| Formula | Case | Theory | Remark | Result |
|---|---|---|---|---|
| a-Si3N4 with an areal density of 4.3 per nm² for NH2 and 4.3 per nm² for NH | reaction N-H* + MoO2(acac)2 → N-MoO2(acac)* + Hacac (MoO2(acac)2 = bis(acetylacetonato)dioxomolybdenum) at a full inhibitor layer of acetylacetone (enol) (bound by Hacac + NH2* → C5H7O2* + NH3; 3.4 per nm²), less one molecule per cell,, in-plane cell area 1.16 nm², pressure of the gas 10 Pa | transition-state theory on ωB97M-V//r2SCAN+rVV10 | not checked against measurements; crowded by its periodic images; its edge-sharing tetrahedra may be unusually reactive; one patch of a glass that a learned potential made; the slab has a lower form; with estimated vibrations | log10 of the net rate per site in s⁻¹ at 150 °C, for this reaction in the absence of competing ones -15.6; log10 of the net rate per site in s⁻¹ at 250 °C, for this reaction in the absence of competing ones -13.2; log10 of the net rate per site in s⁻¹ at 350 °C, for this reaction in the absence of competing ones -11.6 |
| Ru(0001) (clean surface) | reaction triazole → C2H3N3* (with its ring open; triazole = 1,2,4-triazole), in-plane cell area 1.01 nm², pressure of the gas 10 Pa | transition-state theory on r2SCAN+rVV10 | this method missed its lab check on sticking probabilities; with estimated vibrations | log10 of the net rate per site in s⁻¹ at 150 °C, for this reaction in the absence of competing ones 4.5; log10 of the net rate per site in s⁻¹ at 250 °C, for this reaction in the absence of competing ones 4.4; log10 of the net rate per site in s⁻¹ at 350 °C, for this reaction in the absence of competing ones 4.4; log10 of the net rate per site in s⁻¹ at 450 °C, for this reaction in the absence of competing ones 4.4 |